First-principles data

1. tetragonal Hf2ZrRh [P4/mmm]: r2SCAN volume per atom 20 Å3/atom